Simulation summary

| compound | space group | theory | computed bandgap energy [eV] |
|---|---|---|---|
| inverse spinel Cd₂SnO₄ | Imma | LDA | 0.15 |